Computed values

We ran DFT-HSE06 on triclinic Zr4Hf3GeO16 (P1) and found that its cell volume per atom is 11.5 A^3/atom.
When BaLaVMoO6 (F-43m) is calculated with r²SCAN, from the optical spectrum, the Drude plasma energy ħω_p is 2.68 eV.
When trigonal Ga2As2HBr (P3m1) is calculated with r²SCAN with independent particles and HSE06's gap, at long wavelengths, the long-wavelength birefringence in the independent-particle approximation is 0.252 and the index of refraction n(λ → ∞) at the independent-particle level is 2.66.
When monoclinic GeAsTe3 (P21/m) is calculated with r²SCAN+rVV10, the cell volume per atom is 28.6 A^3/atom.
When tetragonal AgBaSeF (P4/nmm) is calculated with DFT-r2SCAN, the magnetization M is 0.00 μB/atom.
We ran DFT-r2SCAN on cubic TcReW2 (Fm-3m) and found that its mass density is 17.76 g/cm^3, its energy of cohesion is 7.38 eV atom⁻¹ and its DOS at the Fermi level is 0.885 per eV per atom.
When tetragonal SnIn2CdP4 (I-42m) is calculated with DFT-r2SCAN, the cell volume per atom is 25.6 A^3/atom.
When orthorhombic InHgAgS3 (C2221) is calculated with r²SCAN+rVV10, the calculated smallest valence-to-conduction band separation at the same k-point is 0.44 eV.
When tetragonal Be2ZnO3 (I-4m2) is calculated with DD-RSH-CAM with spin-orbit coupling, the calculated bandgap difference (lowest direct − fundamental, DD-RSH-CAM) is 0.00 eV.
We ran r²SCAN+D4 on a (001) slab of orthorhombic ScSbS3 (Pnma) and found that its surface energy is 0.21 J m-2.
We ran Boltzmann equation in r²SCAN+U on orthorhombic VF2 (Pmn21) (temperature: 300) (remark: without scattering by spins) and found that its orientation-averaged phonon thermal conductivity at T = 300 K from r²SCAN+U Boltzmann transport calculations is 7.95 W/m-K.
When rhombohedral NaSbTe2 (R-3m) is calculated with DFT-r2SCAN, the clamped-ion permittivity ε_∞ computed with the r2SCAN functional is 14.20.
We ran DFT-r2SCAN on AlBO3 (C2/c) and found that its mass density is 3.81 g/cm^3, its energy above the convex hull of competing phases is 51 meV/atom and its energy of cohesion is 6.57 eV atom⁻¹.
When rhombohedral LaKSe2 (R-3m) is calculated with DFT-HSE06, the calculated smallest valence-to-conduction band separation at the same k-point is 3.41 eV and the calculated SOC-corrected band gap is 2.85 eV.
We ran G0W0@r²SCAN on rocksalt HgSe and found that its G0W0 quasiparticle lifetime of electrons 2 eV above the Fermi level is 7.5 fs, its electron λ_inel (2 eV, G₀W₀) is 7.5 nm, its electron λ_inel (5 eV, G₀W₀) is 3.5 nm, its G0W0 hole lifetime at 2 eV is 3.0 fs and its inelastic mean free path (IMFP) of 2 eV holes from G₀W₀ is 2.5 nm.
When orthorhombic NiMn5 (Amm2) is calculated with DFT-r2SCAN, the magnetization M is 0.00 μB/atom.